Computed values

rev-vdW-DF2 run on SiBr on Si-terminated Mo3Si(110) with 17.7 preadsorbed Si atoms per nm², A = 1.35 nm² (remark: the surface itself rearranges; the search may have missed a lower arrangement of the layer) finished: shortest bond from adsorbate Si to surface Si = 2.40 Å, Si-Br bond length within the adsorbate = 2.27 Å